First-principles data

[GGA-PBEsol] Mo2S2SeTe, two-dimensional (2D) nanosheet, +0.8% in-plane biaxial strain: average electron effective mass = 0.54 mₑ
[r²SCAN] orthorhombic SrCuCrS3 (strontium copper chromium sulfide) [No. 63], up-up-down spin configuration: largest on-site spin moment = 2.815 Bohr magnetons, E − E(FM start) = 16.19 meV per Cr atom
[MACE-MPA-0 (machine-learned potential)] tetragonal W-Pd compound WPd8 [No. 139]: volume = 15.4 Å³ per atom
[GLLB-SC] zinc-blende gallium(III) nitride, uniaxial strain ε = +1.6% along [110]: m_h* (harmonic average over directions) = 0.396 mₑ [experimental value: unstrained GaN (hexagonal, P63mc): hole mass = 0.6 m_e (298 K)]
[PET-OMat-S (machine-learned potential)] IrCo4 [C2/m] (remark: without LO-TO splitting): maximum zone-center phonon frequency (no LO-TO splitting) = 247 cm^-1
[vdW-DF2] triclinic C10H6Br2N2O4 [No. 2], under 1 GPa: calculated minimum direct energy gap = 1.312 eV
[GGA-PBEsol] orthorhombic Fe-Co-Ni compound FeCo3Ni4 [No. 71], under biaxial strain of +0.8% in the (100) plane: net magnetization = 1.24 μB/atom
[HISS] tetragonal Li4IrO4 (lithium iridium oxide) [No. 87] (remark: not the ground state): elastic modulus C44 = 32.70 GPa, largest on-site spin moment = 1.619 Bohr magnetons, Hill-averaged Poisson ratio = 0.300, longitudinal acoustic velocity (polycrystalline average) = 4.827 km s⁻¹, shear sound speed (polycrystalline) = 2.580 km s⁻¹, θ_D from elastic constants = 392.9 K
[r²SCAN] rhombohedral CaPd4O8 (calcium palladium oxide) [No. 166], under biaxial strain of -3% in the (0001) plane: lattice strain perpendicular to the (0001) planes = 3.335 %
[r2SCAN+SOC] monoclinic Mo2As3 (molybdenum arsenide) [No. 12], under biaxial strain of -0.8% in the (001) plane: calculated band-gap energy = 0.00 eV
[SevenNet-0 (machine-learned potential)] SrCuSe2 [P4/mmm]: wavenumber of the lowest-lying optical phonon at the Brillouin zone centre (negative if imaginary) = 53.45 cm^-1
[HSE] HfFe5 [F-43m], -1% biaxial strain in the (001) plane: calculated band-gap energy = 0.00 eV
[PET-OMAD-S (machine-learned potential)] In3Ga2BAs6 [P3m1]: wavenumber of the lowest-lying optical phonon at the Brillouin zone centre (negative if imaginary) = 28.50 cm^-1
[r2SCAN+D3(BJ)] triclinic C6H8N10O10 [No. 2]: average electron effective mass = 4.34 mₑ
[r2SCAN0] tetragonal Li5PS [No. 123]: calculated minimum direct energy gap = 3.798 eV
[rVV10] triclinic C14H12N2O4 [No. 2], under 3 GPa (remark: without LO-TO splitting): maximum zone-center phonon frequency (no LO-TO splitting) = 3179 cm^-1